With the Bethe-Salpeter equation (on r2SCAN's bands), we obtain for Rb2PdC2 in P-31m a Bethe-Salpeter binding energy E_b of the first singlet exciton of 0.618 eV, an energy of the first bright exciton relative to the lowest singlet exciton of 75 meV, a splitting between the lowest singlet and the first non-dark singlet of 75 meV, a first bright exciton's total oscillator strength of 4.11 per nm³, a f_osc (first bright exciton, optimal polarization) of 12.3 per nm³ and an E(S_1) − E(T_1) of 182.3 meV. Calculations on KH in P63/mmc with the Bethe-Salpeter equation (on r2SCAN's bands) yield a Bethe-Salpeter binding energy E_b of the first singlet exciton of 1.217 eV, an energy of the first bright exciton relative to the lowest singlet exciton of 0.000 meV, a first bright exciton's total oscillator strength of 8.26 per nm³, a f_osc (first bright exciton, optimal polarization) of 12.4 per nm³ and an E(S_1) − E(T_1) of 405.1 meV.